First-principles data

compound  symmetry  method  result
OsTiLi4O6  C2  r2SCAN  Ti 3d electron count per atom (filled states) 2.1; band center ε_3d − E_VBM of occupied Ti states -4.52 eV; Os 5d electron count per atom (filled states) 5.6; band center ε_5d − E_VBM of occupied Os states -4.02 eV; O 2p electron count per atom (filled states) 5.1; band center ε_2p − E_VBM of occupied O states -4.24 eV
PaCa2Rb3Se6  C2/m  r2SCAN+rVV10  VB1–VB2 splitting 0.00 eV